Calculated properties

Q: What does PET-OMat-S (machine-learned potential) give for AlGaN4Y2 [P3m1] (at 3 GPa) (remark: without LO-TO splitting)?
A: The highest zone-center phonon frequency is 757 cm-1.